Calculated properties

According to HSE06 on r²SCAN geometries, an O atom (neighbours Ga at 1.96 Å (which has 4 O), In at 2.19 Å (5 O), In at 2.21 Å (5 O), In at 2.25 Å (5 O); 2.71 Å from the defect) at an O vacancy (charge +2; the missing O was bonded to 2 In, 1 Ga and 1 Zn; nearest metals Ga at 2.1 Å, In at 2.2 Å, In at 2.7 Å, Zn at 2.9 Å and Ga at 3.1 Å) in low-density a-InGaZnO$_4$ (ρ = 4.75 g/cm³) (remark: such values missed their lab check; a learned potential made the glass; includes a lasting rearrangement of the glass) has a ¹⁷O C_Q of 1.72 MHz and an electric field gradient asymmetry parameter of 0.65.
At the r2SCAN level, an O atom (bonded to 1 In and 2 Ga at 1.80 to 2.60 Å) in In-Ga-Zn oxide (amorphous, 2:1:1 metal atomic ratio) (no defects, quench #2) (remark: such values missed their lab check; a learned potential made the glass) shows a ¹⁷O C_Q of -5.42 MHz and an electric field gradient asymmetry parameter of 0.79.
According to LAK on r²SCAN geometries, an O atom (bonded to 1 In and 3 Zn; 3.02 Å from the defect) at interstitial H (charge -1; as H on metal; nearest metals Zn at 1.7 Å, Zn at 1.8 Å, In at 2.2 Å, Zn at 3.3 Å and Zn at 3.3 Å) in amorphous In-Zn oxide (In:Zn = 1:1) (remark: such values missed their lab check; a learned potential made the glass; usually not the lowest form at this charge; includes a lasting rearrangement of the glass) has a ¹⁷O C_Q of -1.71 MHz.
At the HSE06 on r²SCAN geometries level, an O atom (bonded to 2 Ga and 1 Zn; 3.71 Å from the defect) at interstitial H (charge -1; as H on metal; nearest metals Zn at 1.8 Å, In at 1.8 Å, Ga at 2.6 Å, Zn at 2.9 Å and Zn at 3.0 Å) in In-Ga-Zn oxide (amorphous, 1:3:2 metal atomic ratio) (remark: such values missed their lab check; a learned potential made the glass; usually not the lowest form at this charge) shows a ¹⁷O C_Q of 5.19 MHz.
At the HSE06 on r²SCAN geometries level, an O atom (bonded to 3 In and 1 Zn at 2.06 to 2.17 Å) in amorphous In-Ga-Zn oxide (In:Ga:Zn = 3:1:2) (defect-free, quenched sample 6) (remark: such values missed their lab check; a learned potential made the glass) shows a ¹⁷O C_Q of 1.46 MHz.
According to r2SCAN, an O atom (bonded to 3 In; 2.33 Å from the defect) at interstitial H (charge +1; as a hydroxyl; nearest metals In at 2.7 Å, In at 2.7 Å, In at 2.7 Å, In at 2.8 Å and In at 2.9 Å) in a-In$_2$O$_3$ (remark: such values missed their lab check; a learned potential made the glass) has a ¹⁷O C_Q of 5.12 MHz and an electric field gradient asymmetry parameter of 0.55.
At the HSE06 on r²SCAN geometries level, an O atom (neighbours Zn at 1.88 Å (which has 3 O), Zn at 2.09 Å (4 O), In at 2.13 Å (5 O), In at 2.26 Å (6 O); 2.23 Å from the defect) at an O vacancy (charge +2; the missing O was bonded to 1 Ga and 2 Zn; nearest metals Zn at 1.9 Å, Zn at 2.1 Å, Ga at 2.6 Å, Ga at 3.1 Å and Zn at 3.2 Å) in amorphous In-Ga-Zn oxide (In:Ga:Zn = 1:1:2) (remark: such values missed their lab check; a learned potential made the glass) shows a ¹⁷O C_Q of -2.23 MHz and an electric field gradient asymmetry parameter of 0.72.
At the HSE06 on r²SCAN geometries level, an O atom (bonded to 1 Ga and 3 Zn at 1.94 to 2.00 Å) in amorphous Ga-Zn oxide (Ga:Zn = 1:5) (defect-free, quenched sample 2) (remark: such values missed their lab check; a learned potential made the glass) shows a ¹⁷O C_Q of -2.86 MHz.
At the LAK on r²SCAN geometries level, an O atom (bonded to 2 In, 1 Ga and 1 Zn; 3.64 Å from the defect) at an O vacancy (charge +2; the missing O was bonded to 2 In, 1 Ga and 1 Zn; nearest metals Zn at 2.1 Å, In at 2.5 Å, In at 2.5 Å, Ga at 2.7 Å and In at 3.5 Å) in amorphous In-Ga-Zn oxide (In:Ga:Zn = 3:1:1) (remark: such values missed their lab check; a learned potential made the glass; includes a lasting rearrangement of the glass) shows a ¹⁷O C_Q of -2.87 MHz.
According to LAK on r²SCAN geometries, an O atom (bonded to 1 In and 3 Zn; 2.83 Å from the defect) at an O vacancy holding two H (charge 0; as two H on metals; the missing O was bonded to 1 In and 3 Zn; nearest metals Zn at 1.9 Å, Zn at 2.1 Å, Zn at 2.3 Å, In at 2.6 Å and Zn at 3.1 Å) in In-Ga-Zn oxide (amorphous, 1:1:4 metal atomic ratio) (remark: such values missed their lab check; a learned potential made the glass) has a ¹⁷O C_Q of 2.97 MHz.
At the HSE06 on r²SCAN geometries level, an O atom (bonded to 1 In and 2 Zn at 1.86 to 2.04 Å) in a-In-Zn-O (cation ratio In:Zn = 5:1) (no defects, quench #2) (remark: such values missed their lab check; a learned potential made the glass) shows a ¹⁷O C_Q of 5.19 MHz.
At the HSE06 on r²SCAN geometries level, an O atom (neighbours Ga at 1.81 Å (which has 4 O), Ga at 1.87 Å (3 O), In at 2.24 Å (5 O); 2.45 Å from the defect) at an O vacancy holding one H (charge +1; as H on metal; the missing O was bonded to 2 In and 1 Ga; nearest metals Ga at 1.7 Å, In at 2.1 Å, In at 3.3 Å, In at 3.5 Å and Ga at 3.6 Å) in In-Ga-Zn oxide (amorphous, 2:3:1 metal atomic ratio) (remark: such values missed their lab check; a learned potential made the glass) shows a ¹⁷O C_Q of 5.71 MHz and an electric field gradient asymmetry parameter of 0.38.
According to HSE06 on r²SCAN geometries, an O atom (bonded to 4 In at 2.04 to 2.56 Å) in In-Ga-Zn oxide (amorphous, 10:1:1 metal atomic ratio) (no defects, quench #4) (remark: such values missed their lab check; a learned potential made the glass) has a ¹⁷O C_Q of 4.20 MHz.
According to LAK on r²SCAN geometries, an O atom (bonded to 1 In, 1 Ga and 1 Zn; 2.82 Å from the defect) at an O vacancy holding one H (charge -1; as H on metal; the missing O was bonded to 2 In, 1 Ga and 1 Zn; nearest metals In at 2.1 Å, Zn at 2.1 Å, Ga at 2.1 Å, In at 2.2 Å and Zn at 3.3 Å) in amorphous In-Ga-Zn oxide (In:Ga:Zn = 2:1:3) (remark: such values missed their lab check; a learned potential made the glass; metals trap two of the electrons, and in HSE06 such forms are almost never as stable as charge +1; includes a lasting rearrangement of the glass; the sign means little, as η is near 1) has a ¹⁷O C_Q of -2.52 MHz.
At the r2SCAN level, an O atom (bonded to 1 In and 2 Zn; 1.72 Å from the defect) at interstitial H (charge +1; as a hydroxyl; nearest metals In at 2.5 Å, In at 2.7 Å, In at 2.7 Å, Zn at 2.8 Å and Zn at 3.0 Å) in In-Ga-Zn oxide (amorphous, 5:1:6 metal atomic ratio) (remark: such values missed their lab check; a learned potential made the glass) shows a ¹⁷O C_Q of 4.40 MHz and an electric field gradient asymmetry parameter of 0.68.
At the HSE06 on r²SCAN geometries level, an O atom (bonded to 1 Ga and 2 Zn; to 1 Ga and 3 Zn without the defect; 3.81 Å from the defect) at an O vacancy (charge +2; the missing O was bonded to 3 Ga; nearest metals Ga at 2.0 Å, Ga at 2.1 Å, Ga at 2.2 Å, Zn at 2.7 Å and Zn at 3.1 Å) in In-Ga-Zn oxide (amorphous, 1:2:1 metal atomic ratio) (remark: such values missed their lab check; a learned potential made the glass) shows a ¹⁷O C_Q of 3.38 MHz.
According to r²SCAN with semicore states, an O atom (bonded to 1 In and 2 Ga at 1.84 to 2.18 Å) in a-In-Ga-O (cation ratio In:Ga = 2:1) (no defects, quench #1) (remark: such values missed their lab check; a learned potential made the glass) has a ¹⁷O C_Q of 3.88 MHz.
According to LAK on r²SCAN geometries, an O atom (bonded to 2 Ga and 1 Zn; 3.68 Å from the defect) at interstitial H (charge -1; as H on metal; nearest metals Ga at 1.6 Å, In at 2.5 Å, Zn at 3.3 Å, Zn at 3.3 Å and In at 3.3 Å) in amorphous In-Ga-Zn oxide (In:Ga:Zn = 2:2:1) (remark: such values missed their lab check; a learned potential made the glass; usually not the lowest form at this charge) has a ¹⁷O C_Q of 4.79 MHz.